Calculated properties

MnNi2 [Cmmm, #65], (100) surface | r2SCAN | work function: 4.51 eV
Bi3Ru3O11 [Pn-3, #201], (111) surface | r2SCAN | work function: 5.21 eV
In2BiSe [I4_1/amd, #141], (001) surface | r2SCAN+rVV10 | work function: 4.32 eV
Fe2Ni [P-3m1, #164], (10-10) surface | r2SCAN | work function: 4.43 eV
V4GaC3 [P6_3/mmc, #194], (10-10) surface | r2SCAN | work function: 4.23 eV
MoMnAs2 [P21/m], (102) surface | r2SCAN | work function: 4.86 eV
Cu2HgSe2S [Cmc21], (010) surface | r2SCAN | work function: 5.73 eV
GdMg5Sb4 [P-3m1, #164], (0001) surface | r2SCAN | work function: 2.74 eV
Pd7Au3 [C2/m], (11-2) surface | r2SCAN | work function: 5.29 eV
ThNi5 [P6/mmm, #191], (11-22) surface | r2SCAN | work function: 3.91 eV
BaPt2As2 [P4/nmm], (100) surface | r2SCAN | work function: 3.65 eV
Hf2TcCo [Fm-3m, #225], (331) surface | r2SCAN | work function: 4.10 eV
L12 MnPt3 [Pm-3m, #221], (111) surface | r2SCAN | work function: 5.13 eV
Ti2CrRh [P4/mmm, #123], (001) surface | r2SCAN | work function: 3.92 eV
ordered TiIn0.8Ga0.2 [P4/mmm, #123], (110) surface | r2SCAN | work function: 4.04 eV
Zr5ZnSn3 [P63/mcm], (11-22) surface | r2SCAN | work function: 3.92 eV